DFT results

crystal & symmetry & case & method & result \\
\hline
Mg$_{2}$Cd$_{3}$Se$_{2}$Te$_{3}$(100) surface & #119 & 4.5 Å thick film & r2SCAN+D4 & calculated smallest valence-to-conduction band gap at the same k-point 2.296 eV \\
NbCrNi$_{14}$ & #123 & neutral missing Ni atom (v$_{Ni}$) (site 2 of 5), 32-atom simulation cell & PBEsol & electronic DOS in a window of about ±0.4 eV centered on the Fermi energy 1.390 states/eV per atom; spin polarization near the Fermi level -19.71 %; total magnetic moment per cell 6.892 μB; largest single-site spin moment (m$_{max}$) 0.668 μB \\
Mg2HgZnS4 & P3m1 & - & HSE06 & heat of formation -1.1 eV per atom \\
RhTe$_{6}$Cl$_{3}$ & #167 & neutral interstitial Te (Te$_{i}$), 40-atom host supercell, chemical potentials taken from the elemental phases & rVV10 & formation energy 1.1 eV \\
MoPt$_{2}$ & #63 & - & HSE06 & electronic DOS in a window of about ±0.4 eV centered on the Fermi energy 0.410 states/eV per atom \\
IrRh$_{3}$(100) surface & #139 & 3.8 Å thick film & r²SCAN & electronic DOS in a window of about ±0.2 eV centered on the Fermi energy 1.907 states/eV per atom \\
V$_{4}$AlB$_{5}$ & #38 & - & PET-MAD-S 1.6 (machine-learned potential) & average volume per atom 9 Å^3/atom \\
Ti$_{3}$V$_{2}$Al & #65 & - & vdW-DF2 & average volume per atom 16 Å^3/atom \\